Simulation summary

We ran r²SCAN+rVV10 on the reaction In-O-H* + InMe3 → In-O-InMe2* + CH4 (next cycle's ligand exchange; following O-H* + InMe3 → O-InMe2* + CH4 and then O-InMe2* + H2O → O-InMe(OH)* + CH4 and then O-InMe(OH)* + H2O → O-In(OH)2* + CH4; the grafted In is bonded to one O and one OH of the surface) on α-cristobalite SiO2(101) with 4.9 single silanols per nm² (1.63 nm² cell) (remark: the reference surface relaxed to a lower form; the starting fragment isn't quite the equation's) and found that its ZPE contribution to Ea (from the adsorbed state) is -0.09 eV, its vibrational zero-point contribution to the saddle-point energy relative to the reactants at infinite separation is -0.04 eV and its ZPE contribution to the adsorption energy of the intact reactant is 0.05 eV.